We ran r2SCAN on PdRh<sub>9</sub>Cr<sub>2</sub> (P4/mmm) and found that its bare plasma frequency ω<sub>pl</sub> is 6.13 eV, its Fermi velocity v<sub>F</sub> (rms) is 4.72 ×10⁵ m/s, its λ × ρ<sub>0</sub> is 6.61 ×10⁻¹⁶ Ω m², its minimum plasma frequency is 5.19 eV, its maximum plasma energy ħω_p is 6.56 eV and its product of resistivity and electron mean free path along the most favourable axis is 5.89 ×10⁻¹⁶ Ω m².
We ran r2SCAN on ZnCo<sub>2</sub>Mo (P4/mmm) and found that its PDOS(E<sub>F</sub>) of molybdenum 4d orbitals per eV per atom of Mo is 0.59, its PDOS(E<sub>F</sub>) of cobalt 3d orbitals per eV per atom of Co is 0.52 and its PDOS(E<sub>F</sub>) of zinc 3d orbitals per eV per atom of Zn is 0.018.
We ran r2SCAN on Au<sub>2</sub>MnZr<sub>6</sub> (P-62m) and found that its 400–700 nm absorption cross section per volume of a sphere in water in the small-particle limit is 15 μm²/μm³ and its 700–1350 nm absorption cross section per volume of a sphere in water in the small-particle limit is 5.1 μm²/μm³.
When BiCO<sub>3</sub>F (P-62m) is calculated with HSE06, the calculated band gap is 4.89 eV.
When CuCs<sub>2</sub>H<sub>4</sub>F<sub>10</sub> (P2<sub>1</sub>/c) is calculated with r2SCAN, the formation energy is -1.97 eV per atom.
When RhRu<sub>3</sub>La<sub>2</sub>Si<sub>4</sub> (P-4m2) is calculated with r2SCAN, the modulus of rigidity (G) is 83.1 GPa, the Young modulus is 205 GPa, the Poisson ratio (ν) is 0.23, the mass density is 7.42 g cm⁻³, the bulk modulus of elasticity is 120 GPa and the A<sub>U</sub> is 0.43.
We ran r2SCAN on Au<sub>2</sub>Sc<sub>3</sub>La (Pmc2<sub>1</sub>) and found that its D(E<sub>F</sub>) is 0.84 per eV per atom.
We ran r2SCAN + spin-orbit coupling on Fr2Se3 (Cmc21) and found that its VB spin splitting is 29 meV, its conduction-band spin splitting is 11 meV and its spin-splitting parameter α of the conduction band is 0.11 eV Å.
When RuCo<sub>3</sub>Hf<sub>4</sub> (I4/mmm) is calculated with r2SCAN, the cell volume per atom is 16.2 Å3/atom.
We ran r2SCAN+rVV10 on C<sub>4</sub>H<sub>8</sub>Cl<sub>3</sub>GaO (P2<sub>1</sub>/m) and found that its O NQCC (absolute value) is 11.6 MHz and its maximum oxygen nuclear quadrupole resonance (NQR) frequency is 3.31 MHz.
We ran r2SCAN on Ti<sub>2</sub>Hf (P6/mmm) and found that its ε″ (interband, 3 eV) is 16 and its ε″ (interband, 5 eV) is 8.1.
We ran r2SCAN on GaCuPtCo (F-43m) and found that its net magnetic moment μ is 0.00 Bohr magnetons per atom.
We ran r2SCAN on Ag<sub>2</sub>MgLa (R-3m) and found that its reflectance (λ = 450 nm) is 47 %, its reflectance (λ = 550 nm) is 55 %, its reflectance (λ = 633 nm) is 61 % and its reflectance (λ = 650 nm) is 61 %.
When Fr2GdF6 (P-62m) is calculated with r2SCAN, the 400–700 nm absorption cross section per volume of a sphere in water in the small-particle limit is 0.44 μm²/μm³ and the 700–1350 nm absorption cross section per volume of a sphere in water in the small-particle limit is 5.3 μm²/μm³.
We ran r2SCAN on Ca2LaAg9 (R-3m) and found that its average QTAIM atomic volume of Ca is 15.1 Å3, its average QTAIM atomic volume of La is 24.8 Å3 and its average QTAIM atomic volume of Ag is 22.6 Å3.
When LaY2Pd (Cmcm) is calculated with r2SCAN, the mass density is 5.89 g cm⁻³.
When ZrHfAs (Pnma) is calculated with r2SCAN, the 400–700 nm absorption cross section per volume of a sphere in water in the small-particle limit is 14 μm²/μm³ and the 700–1350 nm absorption cross section per volume of a sphere in water in the small-particle limit is 4.9 μm²/μm³.
When Ta<sub>2</sub>Y<sub>2</sub>GeSi (P4mm) is calculated with r2SCAN, the Y spin moment magnitude (with SOC) is 0.21 Bohr magnetons and the spin contribution to the total magnetic moment with SOC is 1.28 μB per formula unit.
When SnCdP<sub>14</sub> (Pnma) is calculated with r2SCAN, the calculated band gap with SOC is 1.58 eV.
We ran r2SCAN shifted to the HSE06 gap on CaBeF4 (I41/a) and found that its refractive index for 589 nm light polarised normal to the c axis is 1.44 and its refractive index for 589 nm light polarised parallel to the c-axis is 1.45. When CaBeF4 (I41/amd) is measured, the refractive index is 1.393 (at 589 nm, greatest principal value).
We ran r2SCAN on PtLaAs (P6<sub>3</sub>/mmc) and found that its PDOS(E<sub>F</sub>) of lanthanum 5d orbitals per eV per atom of La is 0.34, its PDOS(E<sub>F</sub>) of lanthanum 4f orbitals per eV per atom of La is 0.033, its PDOS(E<sub>F</sub>) of platinum 5d orbitals per eV per atom of Pt is 0.050, its PDOS(E<sub>F</sub>) of arsenic 4s orbitals per eV per atom of As is 0.004 and its PDOS(E<sub>F</sub>) of arsenic 4p orbitals per eV per atom of As is 0.085.
We ran r2SCAN on M-TaHoO<sub>4</sub> and found that its modulus of rigidity (G) is 79.9 GPa, its Young modulus is 207 GPa, its Poisson ratio (ν) is 0.30, its mass density is 9.39 g cm⁻³, its bulk modulus of elasticity is 169 GPa and its A<sub>U</sub> is 0.32.
When C22H42Cl4N4Pd (C2/m) is calculated with r2SCAN+rVV10, the mass density is 1.52 g cm⁻³.
When AlCu<sub>2</sub> (Cmcm) is calculated with r2SCAN, the stiffness coefficient c<sub>11</sub> is 198 GPa, the stiffness coefficient c<sub>12</sub> is 159 GPa, the stiffness coefficient c<sub>13</sub> is 90.7 GPa, the stiffness coefficient c<sub>22</sub> is 184 GPa, the stiffness coefficient c<sub>23</sub> is 85.5 GPa and the stiffness coefficient c<sub>33</sub> is 268 GPa.